First-principles data

bare TiN(100), MoO2Cl2 adsorbed on a full inhibitor layer of 1,3-dimethylimidazol-2-ylidene (bound by IMe → C5H7N2* + ½ H2; 3.4 per nm²), 1.78 nm² cell / transition-state theory on optB88-vdW//r2SCAN+rVV10 (remark: not checked against measurements; its electronic state is in doubt; with estimated vibrations) / activation energy for molecular desorption from the Arrhenius equation at 400 °C: 3.15 eV / log10 of the molecular desorption rate constant in s⁻¹ at 250 °C: -11.3 / log10 of the molecular desorption rate constant in s⁻¹ at 400 °C: -4.5 / log10 of the molecular desorption rate constant in s⁻¹ at 550 °C: -0.2
Cu adatom on Al/Cu-terminated D513 Cu2Al3(10-10), ideal bulk truncation, energetically most favorable termination / RPBE + transition-state theory with r2SCAN vibrations (remark: the same calculation in r2SCAN missed its lab check on pure metals' adatoms; its lowest form is Cu on Al's site plus Al adatom; a lower form of the defect may exist; this ideal face wouldn't be stable in equilibrium) / log10[Dd (cm²/s)] across [010] at T = 300 °C: -7.3 / log10 of the surface mass-transport diffusivity δD (cm³/s) at 100 °C across [010], stoichiometric crystal: -22.6 / log10 of the surface mass-transport diffusivity δD (cm³/s) at 300 °C across [010], stoichiometric crystal: -18.3 / log10 of the surface mass-transport diffusivity δD (cm³/s) at 400 °C across [010], stoichiometric crystal: -17.1
bare Co(0001), aniline adsorbed, 0.84 nm² cell / r2SCAN+rVV10 / dipole moment change per cell upon adsorption (positive end outward = positive): 0.87 e Å / Φ(with adsorbate) − Φ(without adsorbate): -1.87 eV / ΔZPE for adsorption: -0.05 eV / harmonic ΔS of adsorption at 250 °C and 1 bar: -203 J/(mol K)
rocksalt-structured AlN with 4.17% of its cation sites taken by Zn and 4.17% by Ti, zero external stress, random alloy modelled by one Al₄₄Zn₂Ti₂N₄₈ SQS / HSE06 on r2SCAN+rVV10 geometries (remark: this method missed its lab check) / theoretical bandgap (counting any defect levels): 2.91 eV
reaction Ir(C2H4)2(acac)* → Ir(C2H4)(acac)* + C2H4* on Ir(111), acac: acetylacetonate / RPBE//rev-vdW-DF2 (remark: this method puts whole depositions too far uphill) / ΔE of reaction with adsorbates at infinite separation: -0.84 eV
bixbyite-type Y₂O₃(111) with 1.5 HF per nm² adsorbed on the clean surface, surface unit cell of 1.94 nm² / r2SCAN+rVV10 / initial-state mean Bader charge of the surface oxygen atoms that go on to bond 1 added H: -1.44 e / avg. Bader partial charge, surface O carrying 1 added H, after modification: -1.36 e / mean O–Y back-bond length before modification, for back bonds that stay intact, surface O bonded to 1 of the added H: 2.198 Å / average backbond length to Y after the modification for surface O bound to 1 of the added H (intact backbonds only): 2.442 Å
hydroxylated anatase TiO2(001), with 4.7 terminal OH per nm², surface Ti atom (bonded to 6 O; 1.5 Å below the adsorbate-free surface's top heavy atom) beside the adsorbed product of the step O-H* + TiCl4 → O-TiCl3* + HCl, coverage 0.78 per nm² / r2SCAN ΔSCF on r2SCAN+rVV10 geometries (remark: its lab check passed, but had no case like this; the real surface's full reconstruction is left out; its calibration, in a metal, may not carry over; the product may have lower forms; less sure, as electrons probably drifted into a level that the hole pulls down; less sure for a transition metal in a compound) / Ti 2p3/2 binding energy (referenced to the vacuum level of the adsorbate-free surface, calibrated to one measured line): 463.46 eV
indium gallium zinc oxide [P2/m], phosphorus substitutional on oxygen, cation-ordered cell, O site with 3 In + 1 Zn neighbours and average bond length 2.12 Å, M = 1 μB at charge +6, M = 0 μB at charge +5 / HSE06 + one-dimensional multiphonon theory (remark: it has rearranged away from the named sites; one charge is never the lowest (negative U); an unsure charge correction; from an extrapolated curve; other routes probably dominate; such values missed their lab check badly, and real capture can be far faster) / electron capture cross-section σn at 300 K via direct multiphonon emission, defect charge q = +6 before capture: 2.3e-21 cm² / electron capture cross-section σn at 150 K via direct multiphonon emission, defect charge q = +6 before capture: 1.5e-22 cm² / electron capture cross-section σn at 450 K via direct multiphonon emission, defect charge q = +6 before capture: 4.1e-20 cm² / Cn (300 K, direct multiphonon capture, defect charge q = +6 before capture): 5.4e-14 cm³/s / Ea of the electron capture cross section around 300 K, defect initially in charge state +6: 0.16 eV
monoclinic (P21/c) Hf0.5Zr0.5O2 with Gd on 6.25% of the cation sites and compensating vacancies on 1.56% of the O sites, clamped to the polar phase's (111) plane at +3% biaxial strain, in its own lowest orientation, one quasi-random Hf15Zr15Gd2O63 cell / DFT (PBEsol) (remark: not checked against measurements) / tr(ε^S)/3 (static, relative): 20.5 / out-of-plane static dielectric constant (constant strain, long axis ~55° and twofold axis ~55° from the film normal, normal inside the obtuse angle): 20.4 / average ion-clamped dielectric constant ε∞: 5.17 / minimum principal static dielectric constant (clamped, constant strain): 16.9 / intermediate principal value of the clamped static dielectric tensor: 21.6 / greatest principal value of the static relative permittivity tensor at zero strain change: 23.0
Y/W co-substituted anatase TiO₂ with 2 Y and 1 W on the Ti sublattice per 8 f.u., most favorable arrangement found, P1 symmetry, no external stress / r2SCAN+rVV10 (remark: not checked against measurements; the anatase cell is partly reconstructed) / min. lattice const.: 3.723 Å / median cell edge length: 3.845 Å / maximum lattice parameter: 10.589 Å / cell volume per formula unit: 37.21 Å^3 / maximum deviation of the atoms from their ideal crystallographic positions: 1.26 Å
gaseous CrO2(OH)2, name: dihydroxodioxochromium / r2SCAN-D4//ωB97X-D3(BJ) (remark: not checked against measurements; the double hybrid and the other functionals disagree) / IE_v: 11.45 eV / adiabatic ionisation energy: 10.88 eV / vertical electron affinity (VEA): 1.38 eV / AEA: 2.33 eV / vertical photodetachment energy of the anion: 3.13 eV
clean Mo(110), MoO2Cl2 adsorbed on a full inhibitor layer of butylamine (bound by BuNH2 → C4H10N* + ½ H2; 5.9 per nm²), 10 Pa gas pressure, 1.54 nm² cell / transition-state theory on rev-vdW-DF2//r2SCAN+rVV10 (remark: not checked against measurements; it binds more strongly between the inhibitors; the adsorbed precursor is ionized, so this holds only at about one per cell; with estimated vibrations) / log10(equilibrium coverage) of the molecularly adsorbed species at 400 °C, as a fraction of sites and with reactions neglected: -8.7
regular C-C bond with added O near the interface of SiO2 on the polar faces of 4H-SiC (model 4), 1.1 Å inside 4H-SiC from interface 1, SiO₂/4H-SiC on the (0001) Si face / hybrid DFT (HSE06) (remark: one site in one model; shallow levels aren't counted; the passivant doesn't stay bonded at the defect; the defect moves or rebonds away from this site; includes a wider rearrangement of the stack) / equilibrium defect charge at EF − EV = 0, referenced to the 4H-SiC valence band: 2 e / defect charge state with the Fermi level at the conduction band edge of 4H-SiC: 0.00 e
intermediate of the gas-phase silylation RhCp(CO)2 + SiH4 → Rh(SiH3)(CO)2 + CpH, singlet, containing the reactant's Rh–C bond and the product's Rh–Si bond but no other reacting bond / r2SCAN-D4//ωB97X-D3(BJ) (remark: not checked against measurements) / enthalpy relative to the separated reactants at 298 K: 55.4 kJ mol⁻¹
indium gallium oxide (amorphous, 1 In per 1 Ga), O atom (bonded to 1 In and 2 Ga at 1.90 to 2.07 Å), pristine structure from quench run 1 / DFT (r2SCAN) (remark: such values missed their lab check; a learned potential made the glass) / NQCC C_Q for ¹⁷O: 5.80 MHz / η (EFG): 0.27
monoclinic zirconium(IV) oxide [P2₁/c], oxygen vacancies, orientation average for 1×10²⁰ defects per cm³ of charge +2 on 3-coordinated O sites, excluding phonon scattering by free carriers / HSE06 (partly with r2SCAN force constants) + T-matrix and Boltzmann transport (remark: the same calculation in r2SCAN missed its lab check on dopants that give free carriers; the defect's scattering is probably a little low; the host's anharmonic force constants fit less well than usual; a lower structure may have been missed; this charge state may not be the stable one) / phononic thermal conductivity kph at 200 K: 14.3 W/(m K) / phononic thermal conductivity kph at 400 K: 7.35 W/(m K) / phononic thermal conductivity kph at 600 K: 5.25 W/(m K)
clean W(110), reaction Hf(NMe2)4 → Hf(NMe2)3* + NMe2* (Hf(NMe2)4 = tetrakis(dimethylamido)hafnium) at a full inhibitor layer of 1-hexyne (bound by BuCCH → C6H9* + ½ H2; 5.4 per nm²), less one molecule per cell,, 10 Pa gas pressure, 1.48 nm² cell / transition-state theory on r2SCAN+rVV10 (remark: not checked against measurements; from a constrained structure, not a true saddle; with estimated vibrations) / lg(A/s⁻¹) for the forward reaction of the adsorbed reactant, T = 250 °C: 8.2 / log10(k/s⁻¹) from the adsorbed state at 250 °C: -33.3
Mo(NMe2)4 adsorbed on bare RuO2(110), coverage 0.85 per nm², reacted: split into MoC6H18N3 (on O and Ru) and C2H6N (on Ru), 1 Mo-N and 1 C-H bonds opened and 1 N-H bond formed / r2SCAN+rVV10 (remark: this method missed its lab check; the slab's magnetism is unchecked; the slab's magnetism is probably much exaggerated; other products may be lower) / reactive adsorption energy relative to the gas-phase molecule (negative = exothermic): -6.00 eV
amorphous Si₃N₄ (4.3 NH₂/nm², 4.3 NH/nm²) after the reaction Mo(cht)(CO)₃ → Mo(cht)(CO)₂* + CO, H2 adsorbed, 1.16 nm² surface unit cell / transition-state theory on optB88-vdW//r2SCAN+rVV10 (remark: not checked against measurements; one patch of a glass that a learned potential made; the slab has a lower form) / log10 of the molecular desorption rate constant in s⁻¹ at 150 °C: 12.9 / log10 of the molecular desorption rate constant in s⁻¹ at 250 °C: 13.0 / log10 of the molecular desorption rate constant in s⁻¹ at 350 °C: 13.0 / log10 of the molecular desorption rate constant in s⁻¹ at 450 °C: 12.9
gas-phase dissociation Mo(NtBu)2(NMe2)⁻ → Mo(NtBu)2⁻ + NMe2 / ωB97M-V//ωB97X-D3(BJ) (remark: not checked against measurements) / dissociation energy D_0: 3.45 eV
elementary step CHOH* + * → HCO* + H* on Ru(101̄1) / rev-vdW-DF2 (remark: not checked against measurements) / ΔE of reaction with adsorbates at infinite separation: -1.01 eV
monoclinic hafnium(IV) oxide [P2₁/c], hydrogen–tin complex (Hᵢ–Sn_Hf), charge -1, atom: O with 2 Hf at 2.04 to 2.08 Å and 1 Sn at 2.15 Å, 2.1 Å from the defect / PBEsol ΔSCF on r2SCAN geometries (remark: such values missed their lab check) / O 1s binding energy shift with respect to the corresponding site in the pristine bulk: -0.42 eV / O 1s BE shift referenced to the mean over O sites in the pristine host: -0.65 eV
amorphous Al2O3 with 7.2 OH per nm², inhibitor layer of bis(dimethylamino)dimethylsilane (bound by SiMe2(NMe2)2 + H* → SiC4H12N* + C2H7N), 1.11 nm² cell / r2SCAN+rVV10 (remark: this method missed its lab check on layers' densities and losses; one patch of a glass that a learned potential made; the slab has a lower form) / ΔE per molecule added, θ = 0 → 0.9 nm⁻²: -1.38 eV
SiH₃(NiPr₂) on amorphous SiO₂ with 4.1 Si-CH₃ groups/nm², undissociated, 0.69 molecules/nm² / r2SCAN+rVV10 (remark: one small patch, and a learned potential made the glass) / net Bader charge of the adsorbate: 0.02 e / adsorbate-induced shift of the vacuum level: -0.11 eV